First-principles data

LDA run on tetragonal Al2InNAs2 in I-4m2, no. 119, neutral N vacancy, relative to the pure elements, supercell of 30 atoms (remark: doubtful: it includes the strain energy of another functional's geometry) finished: defect formation enthalpy ΔHf = 2.5 eV
r²SCAN run on monoclinic SnCu2S2Se in Cm, no. 8, neutral Sn vacancy, relative to the pure elements, supercell of 36 atoms finished: defect formation enthalpy ΔHf = 1.9 eV
r2SCAN+rVV10 run on orthorhombic Zn7Se6Te in Imm2, no. 44, neutral Zn vacancy (site 4 of 4), relative to the pure elements, supercell of 28 atoms finished: defect formation enthalpy ΔHf = 3.6 eV
HSE06 run on rhombohedral GaSc2Y2N5 in R-3m, no. 166, neutral N vacancy (next to 6 Y), relative to the pure elements, supercell of 30 atoms (remark: doubtful: it includes the strain energy of another functional's geometry) finished: defect formation enthalpy ΔHf = 4.1 eV